ordered In0.375Ga0.625Sb in P3m1 by N12-SX -> calculated smallest direct gap 0.201 eV